Calculated properties

LaMn2NTe2 (space group Imm2) by r2SCAN meta-GGA -> theoretical smallest direct band-gap energy Eg,dir 1.53 eV